{"formula": "amorphous In-Zn mixed oxide with a molar In-to-Zn ratio of 1:3", "case": "Zn atom (bonded to 4 O at 1.95 to 2.09 Å), melt-quench model no. 6, without defects", "xc": "r2SCAN with semicore states", "remark": "such values missed their lab check; a learned potential made the glass", "⁶⁷Zn quadrupolar coupling constant C_Q [MHz]": 50.9}
{"formula": "clean Al(111)", "case": "ordered monolayer of the phosphonic acid C12H27O3P (R-PO(OH)2 → RPO3* + H2, R = dodecyl), molecular coverage 3.63 nm⁻², 1 per periodic cell", "xc": "BEEF-vdW on rev-vdW-DF2 geometries", "remark": "not checked against measurements; a thicker slab binds a little more weakly", "reaction energy per molecule relative to the uncoated surface and gas-phase molecules (negative = favorable) [eV]": -3.84}
{"formula": "amorphous Ga-Zn oxide (Ga:Zn = 1:5)", "case": "O atom (bonded to 4 Zn; 3.35 Å from the defect) at an O vacancy holding one H (charge +1; as H on metal; the missing O was bonded to 4 Zn; nearest metals Zn at 1.6 Å, Zn at 2.0 Å, Zn at 2.1 Å, Zn at 2.9 Å and Zn at 3.5 Å)", "xc": "r²SCAN", "remark": "such values missed their lab check; a learned potential made the glass", "NQCC C_Q for ¹⁷O [MHz]": -1.75, "quadrupolar asymmetry parameter η_Q": 0.35}
{"formula": "zinc-blende InP", "sg": "F-43m", "case": "indium antisite on the phosphorus site (InP), charge -1, spin 1/2, about Cs symmetry, nucleus: In with 3 P at 2.56 to 2.61 Å and 1 In at 2.65 Å, 2.65 Å from the atom with the most spin, mean of 2 alike", "xc": "HSE06", "spin density integrated over the atom's Voronoi cell [electrons]": 0.038, "l = 0 projected spin population in the atom's PAW sphere [electrons]": 0.006, "N_p↑ − N_p↓ in the atom's PAW sphere [electrons]": 0.025, "d-orbital spin population in the atom's PAW sphere [electrons]": 0.006}
{"formula": "TiN(111) terminated by a full O layer in the next N positions, with H bound to one O in three", "case": "band of the bend of OH bonded to three Ti (2 modes per cell) at the reacting site before the step O-H* + SiMe3(NMe2) → O-SiMe3* + HNMe2, A_cell = 0.9 nm²", "xc": "r2SCAN+rVV10", "remark": "such values missed their lab check in r2SCAN+rVV10; an idealized termination", "intensity-weighted average harmonic wavenumber [cm⁻¹]": 624, "harmonic vibrational frequency upon H-to-D isotopic substitution [cm⁻¹]": 485}
{"formula": "chlorine incorporated in place of oxygen in an amorphous oxide of In, Ga and Zn in the atomic ratio 5:1:6", "case": "charge -1, as a chloride ion, with two electrons trapped near it, with Cl bonded to Zn at 2.36 Å, In at 2.64 Å", "xc": "r²SCAN", "remark": "a learned potential made the glass; the ion has left its site, so it's more like an interstitial near a neutral vacancy; in a larger cell the conduction band may take its electrons", "harmonic wavenumber of the highest localised defect vibration (host immobilised) [cm⁻¹]": 244, "atoms-in-molecules (AIM) charge on that chlorine atom [e]": -0.69}
{"formula": "enol H(hfac) adsorbate on clean Ti(0001)", "case": "0.84 intact molecules per nm²", "xc": "r2SCAN+rVV10", "remark": "the slab's magnetism is unchecked; the slab's magnetism is probably much exaggerated; at best metastable, as a reacted form is lower in r2SCAN+rVV10; some Bader basins are ill defined", "q_ads (Bader, net) [e]": -2.70}
{"formula": "zinc-blende Si0.5Ge0.5", "case": "substitutional gallium impurity at the silicon site next to a hydrogen interstitial (Ga_Si–H_i), an ordered alloy, charge -1, spin 1/2, about Cs symmetry, nucleus: Si with 1 H at 1.58 Å and 3 Ge at 2.37 Å, with the most spin", "xc": "HSE06", "remark": "this charge is never the stable one; probably depends on the cell's size; the isotropic part lacks core polarization", "²⁹Si isotropic hyperfine coupling constant [MHz]": -77.1, "silicon-29 dipolar hyperfine coupling constant (A∥ − A_iso)/2 [MHz]": -17.1}
{"formula": "amorphous Ga-Zn oxide (Ga:Zn = 2:1)", "case": "O atom (bonded to 2 Ga and 1 Zn; 3.01 Å from the defect) at interstitial H (charge -1; as H on metal; nearest metals Ga at 1.6 Å, Ga at 2.5 Å, Zn at 2.6 Å, Ga at 2.9 Å and Ga at 3.1 Å)", "xc": "r²SCAN", "remark": "such values missed their lab check; a learned potential made the glass; usually not the lowest form at this charge", "NQCC C_Q for ¹⁷O [MHz]": 5.27, "quadrupolar asymmetry parameter η_Q": 0.43}
{"formula": "baddeleyite (ZrO2)", "case": "substitutional silver impurity at the zirconium site (AgZr), charge -2, spin 1/2, about C1 symmetry, nucleus: O with 4 Zr at 2.12 to 2.28 Å, 4.49 Å from the atom with the most spin", "xc": "r2SCAN on HSE06 geometries", "quadrupolar coupling constant χ of oxygen-17 [MHz]": -0.74, "spin density integrated over the atom's Voronoi cell [electrons]": 0.014}
{"formula": "4H-SiC", "sg": "P63mc", "case": "Cr migration by the interstitial mechanism, path: the lowest for long-range travel within one plane, charge +1", "xc": "r²SCAN", "remark": "a change of spin could lower the barrier; the supercell may bias an open shell's anisotropy; a doubtful electronic state; it may have changed its form; not checked against measurements", "lowest migration barrier over all orientations with uniaxial stress along [100] giving +1% strain [eV]": 3.234}
{"formula": "Nb_2 cluster supported on a MoSe2 monolayer", "case": "lowest-energy structure found, unreacted with the surface", "xc": "HSE06+D3(BJ)//r2SCAN+rVV10", "remark": "the same calculation in r2SCAN+rVV10 missed its lab check; rests on an intact structure that is metastable against reacting with the surface", "average adatom–adatom binding energy per atom of the cluster, isolated-adatom reference (positive = attractive) [eV]": 0.60, "reaction energy for cluster(N) → cluster(N−1) + isolated adatom, all adsorbed [eV]": 1.20, "energy released per atom on forming the adsorbed cluster from free gas-phase atoms (positive if exothermic) [eV]": 3.04}
{"formula": "zinc blende AlN with Mg on 37.5% of the cation sites and Mo on 12.5% of the cation sites", "case": "stress-free, one quasi-random Al24Mg18Mo6N48 cell", "xc": "r2SCAN+rVV10", "remark": "not checked against measurements; an electronic state is unsure; a structure has almost no gap, so the k-mesh may be too coarse", "relative energy with respect to the wurtzite phase [meV per formula unit]": 6.7}
{"formula": "IrAl", "sg": "Pm-3m", "case": "Mn migration by the vacancy mechanism, on Ir's site, paired with a vacancy of Ir", "xc": "optB86b-vdW on r2SCAN geometries", "remark": "the same calculation in r2SCAN missed its lab check; may not be converged with the cell's size; an upper bound", "activation energy of diffusion at a fixed vacancy concentration [eV]": 4.58}
{"formula": "N vacancy near the Si3N4/polar-GaN interfaces", "case": "1.4 Å deep in GaN, interface 1, Ga-face (0001) GaN/Si3N4", "xc": "HSE06", "remark": "one site in one model; a metastable level; this method missed its lab check", "(+3/+2) charge transition level above the VBM of GaN [eV]": 0.53, "(+2/+1) charge transition level above the VBM of GaN [eV]": 0.36}
{"formula": "Al on the Si site near the interface of SiO2 on Si3N4", "case": "site in the amorphous SiO2 film, 1.1 Å off interface 2, bonds to 1 nitrogen and 3 oxygen", "xc": "r²SCAN", "remark": "one site in one model; shallow levels aren't counted", "equilibrium charge state over the entire bandgap of amorphous Si3N4 [e]": -1}
{"formula": "(110) surface of ZnF2", "case": "ligand transfer F* + SiCl2(CH3)2 → Cl* + SiFCl(CH3)2, which hands Cl to a top Zn atom (originally bonded to 5 F), A = 1.65 nm² per surface cell", "xc": "ωB97M-V//r2SCAN+rVV10", "remark": "r2SCAN+rVV10 missed its lab check on barriers; a more strongly bound state lies off this path", "overall barrier height with desorption, max(E_j − E_i) for state j after state i [eV]": 0.83}
{"formula": "theta-Al2O3", "sg": "C2/m", "case": "F on O's site next to Mg on Al's site, in its lowest form at each charge", "xc": "HSEsol", "remark": "not checked against measurements", "minimum principal component of the elastic dipole tensor, charge state -2, Fermi level at the valence band maximum (positive for expansion) [eV]": 7.7, "second-largest principal value of the elastic dipole tensor P_ij at q = -2 with the Fermi level at the valence band edge (positive sign for expansion) [eV]": 13.4, "largest principal value of the elastic dipole tensor in charge state -2 with the Fermi level at the VBM (positive for lattice expansion) [eV]": 18.7}
{"formula": "CCCH2CH2C(O)O* → CCCH2CHC(O)O* + H* on Ir(100)", "xc": "r2SCAN+rVV10//rev-vdW-DF2", "remark": "not checked against measurements", "Δ_rE for separately adsorbed species [eV]": -0.16}
{"formula": "CH4 adsorbate on the Al/Ru-terminated RuAl(110) facet", "xc": "rev-vdW-DF2", "longest intra-adsorbate C-H bond length [angstrom]": 1.12}
{"formula": "Ti at the Σ9 (221)[1-10] symmetric tilt grain boundary in bcc Mo", "case": "1.12 at/nm² of solute", "xc": "RPBE", "remark": "the same calculation in r2SCAN missed its lab check", "minimum segregation energy over all sites, relative to the most stable bulk Mo site (negative if bound) [eV]": -0.27}
{"formula": "antiferrodistortive SrTiO3", "case": "substitutional manganese impurity at the titanium site (MnTi), spin state with total moment 4 μB for defect charge -1 and 5 μB for defect charge -2", "xc": "DD-r2SCAN", "remark": "depends on the cell's size; may include a distortion of the host itself; from an extrapolated curve; such barriers missed their lab check, and real ones can be far lower", "height of the crossing point above the initial-state minimum in the configuration coordinate diagram, electron capture at q = -1 [eV]": 0.05, "Marcus barrier height for electron trapping at the defect with charge -1 [eV]": 0.04, "hole capture barrier E_b (classical, CCD, initial charge state q = -2) [eV]": 0.57, "nonradiative hole capture barrier in the Marcus approximation, charge state -2 before capture [eV]": 0.49}
{"formula": "entrance-channel complex of the gas-phase IrHF5 + BH3 → IrH2F4 + BH2F exchange reaction", "case": "S = 3/2", "xc": "PBE0-D3(BJ)//ωB97X-D3(BJ)", "remark": "not checked against measurements; strong spin-orbit coupling is left out", "298 K enthalpy referenced to the isolated reactants [kJ mol⁻¹]": -122.0}
{"formula": "amorphous In-Ga mixed oxide with a molar In-to-Ga ratio of 1:1", "case": "O atom (bonded to 2 In and 1 Ga; 2.80 Å from the defect) at interstitial H (charge -1; as H on metal; nearest metals Ga at 1.7 Å, In at 1.8 Å, Ga at 2.7 Å, In at 3.1 Å and Ga at 3.3 Å)", "xc": "LAK on r2SCAN geometries", "remark": "such values missed their lab check; a learned potential made the glass; usually not the lowest form at this charge; includes a lasting rearrangement of the glass", "NQCC C_Q for ¹⁷O [MHz]": 4.91}